Task: estimate the PET-MAD-S 1.6 (machine-learned potential) result for In₄Ga₂P₅As (space group P3m1) ([11̄00] axis strained uniaxially by +1.5%).
Answer: energy relative to the unstrained cell 1.440 meV/atom and uniaxial stress, positive in tension 1.296 GPa

Task: estimate the PBEsol+D3 result for SbS (space group P3̄m1) (biaxially strained by +1% in the (0001) plane, cell otherwise fixed) (remark: doubtful: it relaxed to a cell whose proportions differ from the given one's by over 8%).
Answer: energy relative to the unstrained cell 2.135 meV/atom and mean in-plane stress, positive in tension 1.361 GPa

Q: What does PET-OMat-S (machine-learned potential) give for RuRhCo₆ (space group Pmm2) (+1% (001) biaxial strain)?
A: The energy relative to the unstrained cell is 2.668 meV/atom and the mean in-plane stress, positive in tension is 3.587 GPa.

Q: What does GGA-PBEsol give for RuAl₂ (space group I4/mmm) ([110] axis strained uniaxially by +2%)?
A: The energy relative to the unstrained cell is 4.948 meV/atom and the uniaxial stress, positive in tension is 5.825 GPa.

Q: What does SevenNet-0 (machine-learned potential) give for MoPt5Cu4 (space group P4/mmm) (-1% biaxial strain in the (001) plane)?
A: The energy relative to the unstrained cell is 2.375 meV/atom and the mean in-plane stress, positive in tension is -2.728 GPa.

Q: What does PET-MAD-S 1.6 (machine-learned potential) give for KBaP (space group F4̄3m) (+2.4% (110) biaxial strain)?
A: The energy relative to the unstrained cell is 5.569 meV/atom and the mean in-plane stress, positive in tension is 1.002 GPa.

Q: What does SG4 give for MgPb₃Sn₂S₆ (space group P3m1) (-1.5% (0001) biaxial strain)?
A: The energy relative to the unstrained cell is 2.397 meV/atom and the mean in-plane stress, positive in tension is -1.114 GPa.

Task: estimate the PET-OMAD-S (machine-learned potential) result for In₆WO₁₂ (space group R3̄) (+3.6% strain along [0001], no Poisson relaxation).
Answer: energy relative to the unstrained cell 12.21 meV/atom and uniaxial stress, positive in tension 8.272 GPa

Q: What does PET-OMat-S (machine-learned potential) give for LuBiC₃N₆ (space group R3) (-2% (0001) biaxial strain)?
A: The energy relative to the unstrained cell is 3.184 meV/atom and the mean in-plane stress, positive in tension is -1.566 GPa.

Q: What does MACE-MPA-0+D3(BJ) (machine-learned potential) give for CH₄N₂Se (space group P4̄2₁m) (+1% (001) biaxial strain)?
A: The energy relative to the unstrained cell is 0.210 meV/atom and the mean in-plane stress, positive in tension is 0.239 GPa.

Q: What does PET-MAD-S 1.6 (machine-learned potential) give for Zr6Ge2N (space group P-31m) (+2% biaxial strain in the (11-20) plane)?
A: The energy relative to the unstrained cell is 7.900 meV/atom and the mean in-plane stress, positive in tension is 2.983 GPa.

Task: estimate the CHGNet 0.3.0 (machine-learned potential) result for rhombohedral BaBiO3 (space group R-3) (-2% uniaxial strain along [0001]).
Answer: energy relative to the unstrained cell 1.715 meV/atom and uniaxial stress, positive in tension -1.588 GPa

Q: What does GGA-PBEsol give for Ge₅SnS₅Se (space group P3m1) (-1.5% (101̄0) biaxial strain) (remark: doubtful: the cells may differ in a second way, such as a distortion that only some of them made, so their differences needn't come from the stated change)?
A: The energy relative to the unstrained cell is 0.476 meV/atom and the mean in-plane stress, positive in tension is -0.687 GPa.

Q: What does PET-OMat-S (machine-learned potential) give for NaAuO₂ (space group Cmcm) (+3% strain along [010], no Poisson relaxation)?
A: The energy relative to the unstrained cell is 4.252 meV/atom and the uniaxial stress, positive in tension is 2.755 GPa.

Task: estimate the r²SCAN result for A15 V₃Au (+2% strain along [110], no Poisson relaxation) (remark: doubtful).
Answer: energy relative to the unstrained cell 5.031 meV/atom

Q: What does GGA-PBEsol give for CoNiIn₁₂ (space group I4/mmm) (+1.5% (110) biaxial strain) (remark: doubtful)?
A: The energy relative to the unstrained cell is 2.474 meV/atom.

Q: What does SevenNet-l3i5 (machine-learned potential) give for RhSn (space group Pnma) (+1.2% (100) biaxial strain) (remark: doubtful: it relaxed to a cell whose proportions differ from the given one's by over 8%)?
A: The energy relative to the unstrained cell is 1.691 meV/atom and the mean in-plane stress, positive in tension is 1.191 GPa.

Q: What does PET-MAD-S 1.6 (machine-learned potential) give for ZnGaAsS (space group R3m) (+1.6% (0001) biaxial strain)?
A: The energy relative to the unstrained cell is 4.799 meV/atom and the mean in-plane stress, positive in tension is 2.215 GPa.

Q: What does GGA-PBEsol give for InGaZnO₄ (space group R3m) (-3% (112̄0) biaxial strain)?
A: The energy relative to the unstrained cell is 15.63 meV/atom and the mean in-plane stress, positive in tension is -6.775 GPa.

Task: estimate the SOGGA result for Pb₃SnS₂Se₂ (space group Pmm2) ([100] axis strained uniaxially by +0.5%).
Answer: energy relative to the unstrained cell 0.110 meV/atom and uniaxial stress, positive in tension 0.288 GPa

Task: estimate the PET-OMat-S (machine-learned potential) result for YSc₄Ir₅ (space group P4/mmm) (biaxially strained by +2.4% in the (001) plane, cell otherwise fixed).
Answer: energy relative to the unstrained cell 19.74 meV/atom and mean in-plane stress, positive in tension 7.128 GPa

Q: What does MACE-MPA-0 (machine-learned potential) give for Mn₂NiPdAl₄ (space group Pmmm) (+4.5% (001) biaxial strain)?
A: The energy relative to the unstrained cell is 27.16 meV/atom and the mean in-plane stress, positive in tension is 7.118 GPa.

Q: What does rev-vdW-DF2 give for LuHI₂ (space group P6₃/mmc) ([112̄0] axis strained uniaxially by +1.6%)?
A: The energy relative to the unstrained cell is 1.510 meV/atom and the uniaxial stress, positive in tension is 1.224 GPa.

Q: What does PET-OMAD-S (machine-learned potential) give for PdAg₂Se (space group Cmcm) (-2.25% (001) biaxial strain)?
A: The energy relative to the unstrained cell is 7.115 meV/atom and the mean in-plane stress, positive in tension is -2.873 GPa.

Task: estimate the N12 result for IrIn₆O₁₂ (space group R3̄) ([0001] axis strained uniaxially by +1%).
Answer: energy relative to the unstrained cell 0.604 meV/atom and uniaxial stress, positive in tension 1.772 GPa

Q: What does GGA-PBEsol give for Cd3ZnSSe3 (space group P3m1) (+1.5% uniaxial strain along [1-100])?
A: The energy relative to the unstrained cell is 0.714 meV/atom and the uniaxial stress, positive in tension is 0.665 GPa.

Task: estimate the r²SCAN result for AgPS (space group Pnma) ([010]–[100] shear strain: +1.5%).
Answer: energy relative to the unstrained cell 0.068 meV/atom and shear stress 0.072 GPa

Q: What does PET-MAD-S 1.6 (machine-learned potential) give for PbHfO₃ (space group Ima2) ([001]–[010] shear strain: +3%)?
A: The energy relative to the unstrained cell is 2.101 meV/atom and the shear stress is 1.496 GPa.

Task: estimate the PET-OMat-S (machine-learned potential) result for MnIrCoAl (space group P4/nmm) ([001] axis strained uniaxially by +1.6%).
Answer: energy relative to the unstrained cell 1.379 meV/atom and uniaxial stress, positive in tension 2.032 GPa

Task: estimate the GGA-PBEsol result for Mg₆Pd₂AlGa (space group Pmm2) ([010] axis strained uniaxially by +1%) (remark: doubtful).
Answer: energy relative to the unstrained cell 0.438 meV/atom

Q: What does rigid-ion Morse (force field) give for Anh-B (Mg₁₄Si₅O₂₄) (+1% (001) biaxial strain)?
A: The energy relative to the unstrained cell is 1.834 meV/atom and the mean in-plane stress, positive in tension is 2.873 GPa.

Task: estimate the PET-MAD-S 1.6 (machine-learned potential) result for BaSrNi₂Sn₂ (space group Cm) (+0.75% (001) biaxial strain).
Answer: energy relative to the unstrained cell 0.688 meV/atom and mean in-plane stress, positive in tension 0.553 GPa